Simulation summary

At the r2SCAN meta-GGA level, a sheet of CdGeBrCl5 (remark: doubtful) shows a CBM depth below vacuum of 4.9 eV.